ωB97M-V//ωB97X-D3(BJ) predicts that the gas-phase protolysis Mo((CH3)3CN)2Cl2 + HI → Mo((CH3)3CN)2ClI + HCl (remark: this method missed its lab check on transition metals' reaction enthalpies) has a Δ_rH(298 K) of -6.1 kJ mol⁻¹, a reaction Gibbs free energy (T = 100 °C, p = 1 bar) of -5.7 kJ mol⁻¹, a reaction Gibbs free energy (T = 200 °C, p = 1 bar) of -5.5 kJ mol⁻¹, a reaction Gibbs free energy (T = 300 °C, p = 1 bar) of -5.2 kJ mol⁻¹ and a reaction Gibbs free energy (T = 400 °C, p = 1 bar) of -4.8 kJ mol⁻¹.
HSE predicts that polar orthorhombic (Pca21) Hf0.25Zr0.75O2 with Ga on 12.5% of the cation sites and compensating vacancies on 3.12% of the O sites (stress-free, one quasi-random Zr21Hf7Ga4O62 cell, single domain, axis 1 the long one and 3 along the polarization as counted from fluorite) (remark: not checked against measurements; the polar phase is strongly distorted) has an elastic stiffness constant C11 of 279 GPa, an elastic stiffness constant C22 of 365 GPa, an elastic stiffness constant C33 of 366 GPa, an elastic stiffness constant C23 of 123 GPa, an elastic stiffness constant C13 of 78 GPa and an elastic stiffness constant C12 of 110 GPa.
rev-vdW-DF2 gives the surface reaction CO₂* → CO* + O* over Si-terminated Mo₃Si(110) with a preadsorbed CO density of 3.0 per nm² (in-plane cell area 1.35 nm²) (remark: this method missed its lab check on clean surfaces' barriers; any barrier to entering the layer is left out) a saddle-point energy with respect to the gaseous reactant of -0.07 eV.
rev-vdW-DF2 predicts that an ordered monolayer of the thiol C10H5F17S (R-SH → RS* + ½ H2, R = 1H,1H,2H,2H-perfluorodecyl) on bare TiC(100) (3.57 molecules per nm², 2 per cell) (remark: this kind of calculation missed its lab check; such tilts were far too large) has an average chain tilt angle with respect to the surface normal of 23 °.
r2SCAN+rVV10//rev-vdW-DF2 predicts that Al(CH₃)₂Cl₂(ads) → Al(CH₃)₂Cl(ads) + Cl(ads) on RuAl(110) with mixed Al/Ru termination (remark: the same calculation in rev-vdW-DF2 missed its lab check; a bond is so stretched that an adsorbate may be little more than its pieces; no saddle was found on the path; the slab's lower magnetic state isn't used; further bonds break past the saddle; the top lies below the separated reactants or products) has a top of the proposed energy profile, referenced to the adsorbed reactant of -0.05 eV.
harmonic transition-state theory on r2SCAN+rVV10//rev-vdW-DF2 predicts that the formation of IrF₅* and F* from IrF₆* on the Al/Ir-terminated IrAl(110) slab at an initial coverage of 15.6 Ir* per nm² (in-plane cell area 1.02 nm²) (remark: the same calculation in rev-vdW-DF2 missed its lab check on clean surfaces' barriers; DFT didn't follow the whole path; may be too fast, as any rise to the separated fragments isn't counted) has a log₁₀ of the forward rate constant k_f (s⁻¹) at 200 °C of 8.3, a log₁₀ of the forward rate constant k_f (s⁻¹) at 300 °C of 9.0, a log₁₀ of the forward rate constant k_f (s⁻¹) at 400 °C of 9.5 and a log10 of the probability of reaction per surface impingement from the gas at 300 °C of 0.0.
rev-vdW-DF2 gives CH₃NHCH adsorbed on the Co/Si termination of CoSi₂(110) a net Bader charge of the adsorbate of -0.61 e, a work function change upon adsorption at one adsorbate per 1.21 nm² of -0.86 eV and a highest-frequency harmonic mode of the adsorbate of 3309 cm⁻¹.
r²SCAN gives the Nb-O pair (Nb_Zr–Oᵢ) in monoclinic ZrO₂ (defect charge of -1) (remark: such values missed their lab check) an initial-state chemical shift of the oxygen 1s binding energy, referenced to the perfect lattice, for the atom with the higher value of 2 distinct kinds lying 3.5 Å from the centre of the defect of -0.08 eV, an O 1s ΔBE (initial state, defective minus perfect crystal, 2-atom average at 4.1 Å from the defect center) of -0.29 eV, an initial-state O 1s core-level shift ΔE_B with respect to the perfect crystal for the atom at 4.9 Å from the defect centre of -0.25 eV and an initial-state O 1s core-level shift ΔE_B with respect to the perfect crystal for the atom at 5.0 Å from the defect centre of -0.37 eV.
r2SCAN+rVV10//rev-vdW-DF2 gives Al(CH₃CH(CH₂)CH₃)2I* ⟶ Al(CH₃CH(CH₂)CH₃)2* + I* over Al/Cu-terminated η2-CuAl(001) (cell axes b < c < a) (remark: the same calculation in rev-vdW-DF2 missed its lab check) an activation barrier relative to the adsorbed reactant of 0.36 eV and a saddle-point energy with respect to the gaseous reactant of -1.79 eV.
harmonic transition-state theory on RPBE//rev-vdW-DF2 gives the surface reaction Rh(CH₃)(CO)₂(ads) + H(ads) → Rh(CO)₂(ads) + CH₄(ads) on Rh(100) (remark: the saddle is only one stage's, and another may be higher; DFT didn't follow the whole path) a common logarithm of the rate constant of the forward reaction in s⁻¹ per site, at 200 °C and unit coverages of 9.4, a common logarithm of the rate constant of the forward reaction in s⁻¹ per site, at 300 °C and unit coverages of 10.1, a common logarithm of the rate constant of the forward reaction in s⁻¹ per site, at 400 °C and unit coverages of 10.5 and a log10 of the reverse rate constant in s⁻¹ at 300 °C, per site at unit coverages of 3.5.
ωB97M-V/SMD//B3LYP-D4 gives aqueous Si-N scission of SiH(OH)₂-NHSiH₃ (SiN cluster model) by 2 HF (3 additional explicit water molecules, 1 M preassociated etchant, associative pathway) (remark: this method missed its lab check; the change with temperature is unreliable; ωB97M-V's Si-N barriers are far below those from measured etch rates) a free energy of activation ΔG_act (80 °C, max. rise from reactants or any prior minimum) of 56.6 kJ mol⁻¹ and a per-bond log10 TST rate (rate in s⁻¹) for 1 M preassociated etchant at T = 80 °C of 4.5.
HSE06+D3(BJ)//r2SCAN+rVV10 predicts that the Mg_4 cluster on α-cristobalite SiO₂(101) (2.4 OSiMe3/nm², 2.4 OH/nm²) (putative global minimum, unreacted with the surface) (remark: the same calculation in r2SCAN+rVV10 missed its lab check) has an average energy per atom needed to remove all atoms of the cluster from the surface to vacuum as free atoms of 0.49 eV.
rev-vdW-DF2//r2SCAN+rVV10 predicts that the reaction Si2H6(g) → SiH3* + SiH3* (dissociative adsorption) at two neighbouring top atoms (bare C and bare C) on otherwise H-covered 4H-SiC(000-1) (0.98 nm² cell) (remark: not checked against measurements) has a precursor-state adsorption energy before reaction (negative = bound) of -0.38 eV and a reaction energy from separated reactants to product of -4.47 eV.
r2SCAN+rVV10 predicts that the reaction B-O + H2S → B-SH + H-O of one molecule with one B-O bond in borophosphosilicate glass (BPSG) with 3 B and 2 P atoms per 14 Si atoms (Si₂₈B₆P₄O₇₅ cell) (single representative site, bond length 1.36 Å, bond angle 137° at the leaving O, nearest neighbors 3 O for the attacked B and 1 B and 1 Si for the leaving O) (remark: the glass is a bond-switching model; the attacked bond doesn't fully break) has a zero-point vibrational energy (ZPVE) correction to the saddle-point energy relative to the free molecule and the gas-free glass of 0.00 eV and a ZPE correction to ΔE_rxn (relative to the separated gas molecule and glass) of 0.14 eV.
TASK gives O-deficient site (V_O) with added F close to the a-La₂O₃/a-SiO₂ interface (distance from interface 1 into the amorphous La₂O₃: 6.1 Å) (remark: one site in one model; shallow levels aren't counted; includes a wider rearrangement of the stack) a stable charge state at the VBM of amorphous La₂O₃ of 3 e and a q at E_F = E_CBM of amorphous La₂O₃ of 1 e.
r2SCAN on HSE06 geometries gives Lu on Hf's site in HfO2 in Pca21 (charge 0, spin 1/2, about C1 symmetry, nucleus: O with 3 Hf at 2.12 to 2.24 Å and 1 O at 2.34 Å, with the most spin) (remark: a lower, rearranged state exists; the defect's images may have set the spin's place; the electron may be partly the host's own) a ¹⁷O quadrupole coupling constant of -6.72 MHz and a net spin within the atom's Voronoi cell of 0.462 electrons.